Simulation summary

* orthorhombic RaSiO3 in Cmc21: r²SCAN maximum thickness-extensional electromechanical coupling k_t² 0.2 %, maximum longitudinal piezoelectric strain coefficient 1.5 pC/N, largest e33 over all crystal orientations 0.15 C/m², largest g33 over all crystal orientations 19.2 mV m/N, hydrostatic piezoelectric coefficient dh 0.4 pC/N, maximum shear piezoelectric coefficient 2.5 pC/N
* orthorhombic CsLi2Cl3 in Imm2: r²SCAN maximum thickness-extensional electromechanical coupling k_t² 18.6 %, maximum longitudinal piezoelectric strain coefficient 45.2 pC/N, largest e33 over all crystal orientations 0.58 C/m², largest transverse piezoelectric stress coefficient e31,f of a film clamped in plane 0.48 C/m², largest g33 over all crystal orientations 517.8 mV m/N, maximum energy harvesting figure of merit e31,f²/ε 3.1 GPa